Calculated properties

| formula | symmetry | functional | B_0 [GPa] |
|---|---|---|---|
| Co4Ni | #87 | PET-OMat-S (machine-learned potential) | 169 |